formula; functional; remark; log10 of the high-pressure-limit unimolecular rate constant k∞ in s⁻¹ at 200 °C; log10 of the high-pressure-limit unimolecular rate constant k∞ in s⁻¹ at 300 °C; log10 of the high-pressure-limit unimolecular rate constant k∞ in s⁻¹ at 400 °C
the gas-phase reaction Si(OH)(OtBu)3 → Si(OH)2(OtBu)2 + Me2C=CH2; transition-state theory on r2SCAN-D4//PBE0-D3(BJ); not checked against measurements; -9.4; -5.3; -2.5
gas-phase reaction TeHPh → Te + C6H6; transition-state theory on r2SCAN-D4//PBE0-D3(BJ); "not checked against measurements; the products need a change of spin"; -0.5; 1.8; 3.5
gas-phase reaction BiH2(OiPr) → BiH + iPrOH; transition-state theory on ωB97M(2)//PBE0-D3(BJ); "not checked against measurements; the products need a change of spin"; -3.2; -0.3; 1.7
the gas-phase reaction MoHF3 → MoF2 + HF; transition-state theory on r2SCAN-D4//PBE0-D3(BJ); "not checked against measurements; the products need a change of spin"; -17.8; -12.2; -8.3
the gas-phase reaction Zr(NMe2)3(NEtMe) → ZrH(NMe2)3 + MeN=CHMe; transition-state theory on r2SCAN-D4//PBE0-D3(BJ); "not checked against measurements; the saddle lies below the separated products"; -4.8; -1.7; 0.6
gas-phase reaction GeH3(NEtMe) → GeH3(NHMe) + C2H4; transition-state theory on ωB97M-V//PBE0-D3(BJ); not checked against measurements; -16.8; -11.5; -7.8
gas-phase reaction SnH3(NEtMe) → SnH2 + HNEtMe; transition-state theory on ωB97M(2)//PBE0-D3(BJ); not checked against measurements; -7.6; -3.9; -1.4
gas-phase reaction La(iPr)3 → LaH(iPr)2 + propene; transition-state theory on CCSD(T)//PBE0-D3(BJ); "not checked against measurements; the saddle lies below the separated products"; 6.2; 7.5; 8.4
gas-phase reaction HfCl3(OEt) → HfHCl3 + MeCHO; transition-state theory on ωB97M-V//PBE0-D3(BJ); "not checked against measurements; the saddle lies below the separated products"; -10.5; -6.0; -3.1
gas-phase reaction Zn(NEtMe)2 → ZnH(NEtMe) + MeN=CHMe; transition-state theory on CCSD(T)//PBE0-D3(BJ); not checked against measurements; -5.6; -2.3; 0.1
gas-phase reaction AsH2(NCO) → AsH + HNCO; transition-state theory on r2SCAN-D4//PBE0-D3(BJ); "not checked against measurements; the products need a change of spin"; -9.0; -5.0; -2.2
gas-phase reaction SiH3(GeH3) → SiH2 + GeH4; transition-state theory on PBE0-D3(BJ)//ωB97M-V; "not checked against measurements; the saddle lies below the separated products"; -11.6; -6.7; -3.3
the gas-phase reaction CoHI → Co + HI; transition-state theory on ωB97M-V; "not checked against measurements; spin-orbit coupling is treated only roughly"; -10.5; -6.3; -3.3
gas-phase reaction Zr(MeCp)(OtBu)3 → Zr(MeCp)(OH)(OtBu)2 + Me2C=CH2; transition-state theory on ωB97M(2)//PBE0-D3(BJ); not checked against measurements; -14.6; -9.7; -6.3
gas-phase reaction Zr(NEt2)4 → ZrH(NEt2)3 + EtN=CHMe; transition-state theory on ωB97M(2)//PBE0-D3(BJ); "not checked against measurements; the saddle lies below the separated products"; -5.5; -2.3; 0.0
gas-phase reaction TiEt(OMe)3 → TiH(OMe)3 + C2H4; transition-state theory on r2SCAN-D4//PBE0-D3(BJ); not checked against measurements; -4.2; -1.2; 0.9
gas-phase reaction SnCl3(OiPr) → SnHCl3 + Me2CO; transition-state theory on PBE0-D3(BJ); not checked against measurements; -6.9; -3.4; -0.9
gas-phase reaction TiH(OEt)3 → Ti(OEt)2 + EtOH; transition-state theory on ωB97M(2)//PBE0-D3(BJ); "not checked against measurements; the saddle lies below the separated products; the program warned about an electronic state; the products need a change of spin"; -13.0; -8.4; -5.1
the gas-phase reaction BH2(NEtMe) → BH3 + MeN=CHMe; transition-state theory on PBE0-D3(BJ); "not checked against measurements; the saddle lies below the separated products"; -9.6; -5.6; -2.7
gas-phase reaction TaCl4(NHMe) → TaHCl4 + HN=CH2; transition-state theory on CCSD(T)//PBE0-D3(BJ); "not checked against measurements; the saddle lies below the separated products"; -8.1; -4.4; -1.8
gas-phase reaction InCl2(NHEt) → InHCl2 + HN=CHMe; transition-state theory on r2SCAN-D4//PBE0-D3(BJ); not checked against measurements; -2.1; 0.6; 2.5
gas-phase reaction Bi(OMe)3 → BiH(OMe)2 + HCHO; transition-state theory on CCSD(T)//PBE0-D3(BJ); not checked against measurements; -6.1; -2.7; -0.3
gas-phase reaction V(NtBu)(OiPr)3 → V(NtBu)(OH)(OiPr)2 + propene; transition-state theory on PBE0-D3(BJ); not checked against measurements; -13.6; -8.7; -5.3
gas-phase reaction Zr(NMe2)3(O2CH) → ZrH(NMe2)3 + CO2; transition-state theory on r2SCAN-D4//PBE0-D3(BJ); "not checked against measurements; the saddle lies below the separated products"; -6.1; -2.7; -0.3
gas-phase reaction Si(OiPr)4 → Si(OH)(OiPr)3 + propene; transition-state theory on ωB97M(2)//PBE0-D3(BJ); not checked against measurements; -13.7; -8.8; -5.3
gas-phase reaction GeMe3(NHEt) → GeMe3(NH2) + C2H4; transition-state theory on PBE0-D3(BJ); not checked against measurements; -15.8; -10.8; -7.2
gas-phase reaction AlMe2(NHEt) → AlHMe2 + HN=CHMe; transition-state theory on CCSD(T)//PBE0-D3(BJ); "not checked against measurements; the saddle lies below the separated products"; -4.3; -1.3; 0.8
gas-phase reaction Mg(nPr)2 → MgH(nPr) + propene; transition-state theory on PBE0-D3(BJ); not checked against measurements; -0.8; 1.7; 3.5
the gas-phase reaction InCl2(NHEt) → InCl2(NH2) + C2H4; transition-state theory on PBE0-D3(BJ)//ωB97M-V; not checked against measurements; -15.0; -10.0; -6.5
gas-phase reaction Al(NEtMe)3 → AlH(NEtMe)2 + MeN=CHMe; transition-state theory on ωB97M-V//PBE0-D3(BJ); not checked against measurements; -4.4; -1.3; 0.8
gas-phase reaction SeHCl → Se + HCl; transition-state theory on r2SCAN-D4//ωB97M-V; "not checked against measurements; the products need a change of spin"; -8.3; -4.5; -1.8
gas-phase reaction TeH(NEtMe) → TeH(NHMe) + C2H4; transition-state theory on PBE0-D3(BJ); not checked against measurements; -14.6; -9.7; -6.2